Computed values

Ni3AgCuIn3 (Pmm2) was studied in r²SCAN, where its V/N equals 15.8 Å³/atom.
Pd3Cd4 (Immm) was studied in GGA-PBEsol, where its calculated band gap equals 0.00 eV.